Calculated properties

LiPbCu15Zn7Sn8S32 in P1, no. 1 by r2SCANh -> enthalpy of formation -0.6 eV/atom